PBE gives θ-Al2O3 [C2/m, No. 12] (+3.38% shear strain between [001] and [010]) a mean distance to the nearest neighbour of 1.801 Å, a shortest distance from O to its first shell of neighbours of 1.771 Å and a longest distance from O to its first shell of neighbours of 2.068 Å.
PBE predicts that AuCuMn2Sb2 [Cm, No. 8] has a net moment of 0.00 μB per atom.
r²SCAN predicts that SnTiO3 [Imma, No. 74] has a density of 5.905 g/cm³, a mean distance to the nearest neighbour of 2.068 Å, a lattice constant a of 5.560 Å, a lattice constant b of 7.675 Å, a lattice constant c of 5.657 Å and a mean distance from the Sn site to its 12 nearest neighbours of 2.785 Å.
PBEsol predicts that NiBi [Fm-3m, No. 225] (on the lattice of CuBi) has a mean distance to the nearest neighbour of 2.761 Å and a mean distance from the Ni site to its 6 nearest neighbours of 2.761 Å.
r²SCAN gives CrMnSe2 [P-3m1, No. 164] (remark: not the ground state) a calculated band gap of 0.00 eV.
LDA predicts that ordered AlP0.75As0.25 [Amm2, No. 38] (-3.6% biaxial strain in the (001) plane) has a volume of 19.9 Å³ per atom.
PET-OMAD-S (machine-learned potential) predicts that Cu2CdSnTe4 [I-42m] (-1.2% biaxial strain in the (001) plane) has an energy relative to the unstrained cell of 1.319 meV/atom and a mean in-plane stress, positive in tension of -0.603 GPa.
PBEsol gives ThOTe [P4/nmm] a bulk modulus of 101 GPa.